First-principles data

r2SCAN+rVV10 run on Cu(100) bearing 0.5 ML of fourfold-hollow Cl in a centred (2×2) arrangement, reaction MoO2Cl2 → MoO2Cl2 (which only trades Cl with the surface, and is left with no bond to it), 1.01 nm² cell (remark: the saddle may be that of another motion) finished: Bader net atomic charge of the reacting Cu at the saddle point = 0.25 e, Bader net atomic charge of the reacting Mo at the saddle point = 2.45 e